Simulation summary

a single Cu adatom at an A step (with a square microfacet), with Al in every second site of its edge, of Cu(111)
functional: transition-state theory on PBEsol with r²SCAN+rVV10's prefactor
remark: the same calculation in r2SCAN+rVV10 missed its lab check on barriers; the added element's arrangement is assumed; the prefactor is assumed, and may be tenfold off
rate per path of descending the step by exchange (25 °C): 5.6e+07 s⁻¹
rate per path of descending the step by exchange (100 °C): 4.6e+08 s⁻¹
rate per path of descending the step by exchange (250 °C): 5.1e+09 s⁻¹
rate per path of descending the step by exchange (400 °C): 1.9e+10 s⁻¹